Simulation summary

Crystal	Symmetry	Theory	RPA-corrected mean E_vac for a set of vacancies [eV]
TaCuGa2	P4/mmm	r²SCAN with the RPA's correction	1.01
TiAl3-type TlPd3	-	r²SCAN with the RPA's correction	1.31